1. hydrogen interstitial (H_i) in amorphous In-Zn oxide with In:Zn = 2:1, N = 168 atoms, sample 8: HSE06 hybrid DFT (remark: a learned potential made the glass; the activation energy is too high, to judge by measurements; corrected for the glass's own relaxation) long-range migration barrier from the deepest site (charge +1) 1.34 eV
2. H interstitial in low-density amorphous InGaZnO$_{4}$ (5.53 g/cm³), N = 168 atoms, sample 1: HSE06 (relaxed in HSE06) (remark: a learned potential made the glass; the activation energy is too high, to judge by measurements; the highest saddle's energy is only estimated) long-range migration barrier from the deepest site (charge +1) 1.23 eV
3. an O vacancy in amorphous In-Ga-Zn oxide (In:Ga:Zn = 5:1:6), 162-atom sample no. 5: r2SCAN meta-GGA (remark: a learned potential made the glass; not checked against measurements) long-range migration barrier from the deepest site (charge +2) 1.05 eV
4. interstitial H in amorphous In-Ga oxide (In:Ga = 3:1), 180-atom sample no. 1: r2SCAN meta-GGA (remark: a learned potential made the glass; the activation energy is too high, to judge by measurements) long-range migration barrier from the deepest site (charge +1) 1.29 eV
5. a-In-Ga-Zn-O (In:Ga:Zn = 3:1:1) containing an H_i defect, N = 168 atoms, sample 4: r2SCAN meta-GGA (remark: a learned potential made the glass; the activation energy is too high, to judge by measurements) long-range migration barrier from the deepest site (charge +1) 1.17 eV
6. O vacancy in amorphous In–Ga–Zn–O with a cation ratio In:Ga:Zn of 2:3:1, N = 174 atoms, sample 8: HSE06 hybrid DFT (remark: a learned potential made the glass; not checked against measurements; corrected for the glass's own relaxation) long-range migration barrier from the deepest site (charge +2) 1.13 eV
7. interstitial H in amorphous In-Ga-Zn oxide (In:Ga:Zn = 3:2:1), 174-atom sample no. 4: HISS (remark: a learned potential made the glass; the activation energy is too high, to judge by measurements) long-range migration barrier from the deepest site (charge +1) 1.56 eV
8. an O vacancy in amorphous In-Ga oxide (In:Ga = 1:1), 180-atom sample no. 3: HSE06 hybrid DFT (remark: a learned potential made the glass; not checked against measurements; the highest saddle's energy is only estimated; corrected for the glass's own relaxation) long-range migration barrier from the deepest site (charge +2) 1.70 eV
9. a-In-Ga-Zn-O (In:Ga:Zn = 2:1:1) containing an H_i defect, averaged over samples: r2SCAN meta-GGA (remark: a learned potential made the glass; the activation energy is too high, to judge by measurements) long-range migration barrier from the deepest site (charge +1) 1.32 eV
10. oxygen vacancy in amorphous In–Ga–O (In:Ga = 1:5), N = 180 atoms, sample 8: DD-PBE0 (remark: a learned potential made the glass; not checked against measurements) long-range migration barrier from the deepest site (charge +2) 1.59 eV
11. interstitial H in amorphous In-Ga-Zn oxide (In:Ga:Zn = 2:2:1), 168-atom sample no. 6: DD-PBE0 (remark: a learned potential made the glass; the activation energy is too high, to judge by measurements; corrected for the glass's own relaxation) long-range migration barrier from the deepest site (charge +1) 1.27 eV
12. a-In-Ga-Zn-O (In:Ga:Zn = 4:2:3) containing an H_i defect, averaged over samples: DD-PBE0 (remark: a learned potential made the glass; the activation energy is too high, to judge by measurements) long-range migration barrier from the deepest site (charge +1) 1.52 eV
13. hydrogen interstitial (H_i) in amorphous Ga-Zn oxide with Ga:Zn = 5:1, N = 174 atoms, sample 8: HISS (remark: a learned potential made the glass; the activation energy is too high, to judge by measurements) long-range migration barrier from the deepest site (charge +1) 1.51 eV
14. a-In-Ga-Zn-O (In:Ga:Zn = 1:1:4) containing an H_i defect, N = 156 atoms, sample 6: HSE06 (relaxed in HSE06) (remark: a learned potential made the glass; the activation energy is too high, to judge by measurements) long-range migration barrier from the deepest site (charge +1) 1.25 eV
15. a-In-Ga-Zn-O (In:Ga:Zn = 4:1:1) containing an H_i defect, N = 174 atoms, sample 6: HSE06 (relaxed in HSE06) (remark: a learned potential made the glass; the activation energy is too high, to judge by measurements) long-range migration barrier from the deepest site (charge +1) 1.70 eV
16. O vacancy in amorphous In–Ga–Zn–O with a cation ratio In:Ga:Zn of 1:3:2, N = 168 atoms, sample 6: HSE06 (relaxed in HSE06) (remark: a learned potential made the glass; not checked against measurements) long-range migration barrier from the deepest site (charge +2) 1.69 eV
17. an O vacancy in amorphous In-Ga-Zn oxide (In:Ga:Zn = 1:1:2), 162-atom sample no. 2: HSE06 hybrid DFT (remark: a learned potential made the glass; not checked against measurements) long-range migration barrier from the deepest site (charge +2) 1.39 eV
18. amorphous Ga$_{2}$O$_{3}$ containing an H_i defect, N = 180 atoms, sample 8: HISS (remark: a learned potential made the glass; the activation energy is too high, to judge by measurements; the highest saddle's energy is only estimated) long-range migration barrier from the deepest site (charge +1) 1.43 eV
19. a-In-Ga-Zn-O (In:Ga:Zn = 1:4:1) containing an H_i defect, N = 174 atoms, sample 7: DD-PBE0 (remark: a learned potential made the glass; the activation energy is too high, to judge by measurements) long-range migration barrier from the deepest site (charge +1) 1.32 eV
20. O vacancy in amorphous In–Ga–Zn–O with a cation ratio In:Ga:Zn of 1:3:6, N = 154 atoms, sample 4: HSE06 (relaxed in HSE06) (remark: a learned potential made the glass; not checked against measurements; corrected for the glass's own relaxation) long-range migration barrier from the deepest site (charge +2) 1.19 eV
21. oxygen vacancy in amorphous In–Zn–O (In:Zn = 1:1), N = 162 atoms, sample 2: HSE06 hybrid DFT (remark: a learned potential made the glass; not checked against measurements) long-range migration barrier from the deepest site (charge +2) 1.32 eV
22. interstitial H in amorphous Ga-Zn oxide (Ga:Zn = 1:5), 150-atom sample no. 4: HSE06 (relaxed in HSE06) (remark: a learned potential made the glass; the activation energy is too high, to judge by measurements) long-range migration barrier from the deepest site (charge +1) 1.03 eV
23. an O vacancy in amorphous In-Zn oxide (In:Zn = 1:2), 156-atom sample no. 7: HSE06 hybrid DFT (remark: a learned potential made the glass; not checked against measurements; the highest saddle's energy is only estimated) long-range migration barrier from the deepest site (charge +2) 1.22 eV
24. hydrogen interstitial (H_i) in amorphous In-Zn oxide with In:Zn = 1:5, N = 150 atoms, sample 5: HSE06 (relaxed in HSE06) (remark: a learned potential made the glass; the activation energy is too high, to judge by measurements) long-range migration barrier from the deepest site (charge +1) 1.22 eV